Computed values

crystal & symmetry & functional & onset of strong absorption (10 per μm) [eV] & reflectance at 589 nm [%] & refractive index at 589 nm & extinction coefficient at 589 nm & refractive index at 193 nm & extinction coefficient at 193 nm \\
\hline
Zn4SiGeO8 & C2/m & HSE06 & 5.599 & 8.449 & 1.820 & 0.000 & 2.016 & 0.236 \\